DFT results

tetragonal K₃AgF₄ (I4/mmm, tetragonal) / r²SCAN / electron effective mass m* 0.61 m0
monoclinic Pb₃Se₂At₂ (C2/m, monoclinic) / r2SCAN+rVV10 / electron effective mass m* 0.26 m0
K2BiScTe4 (P2/m) / r2SCAN+rVV10 / electron effective mass m* 0.86 m0
K4SnBr6 (R-3c) / r2SCAN+rVV10 / electron effective mass m* 3.50 m0
Bi2FePdO6 (P21/c) / r2SCAN+U / electron effective mass m* 1.30 m0
monoclinic potassium silver nitrate (C2/c, monoclinic) / r²SCAN / electron effective mass m* 1.70 m0
monoclinic KTiCl₄ (C2/c, monoclinic) / r2SCAN+U+rVV10 / electron effective mass m* 5.50 m0
orthorhombic bismuthyl nitrate (Aem2, orthorhombic) / r2SCAN+rVV10 / electron effective mass m* 1.00 m0